First-principles data

Crystal	Space group	Case	Method	Remark	Result
As2Sc2Se2Zr	Pmmm	(001) plane strained biaxially by -2%	LDA	-	mean atomic volume 20.5 A^3/atom
Ge5Si	P-3m1	-	LDA	without LO-TO splitting	highest phonon wavenumber at q = 0 (without LO–TO splitting) 388 1/cm
W3MoS4Se4	Cm	+0.8% biaxial strain in the (100) plane	PBE0@PBE	-	calculated minimum direct band gap 2.530 eV
Co2CrCuO4	C2/m	(001) plane strained biaxially by +0.5%	PET-OMat-S (machine-learned potential)	-	mean atomic volume 10.6 A^3/atom
PbF4	-	sheet	GGA-PBE	-	ionisation energy 10.51 eV
Si5Sn	C2/m	-	GFN1-xTB (tight binding)	-	Debye characteristic temperature from elastic data 405.6 K
O6Pb2TaTi	P4/mmm	fixed Pb2HfTaO6 cell	GGA-PBEsol	-	average distance from each atom to its closest neighbor 2.173 angstrom; average Ti-site bond length (6 nearest neighbors) 2.044 angstrom
AlHf3Ni2	Fd-3m	-	GGA-PBE	-	magnetization M 0.00 μB per atom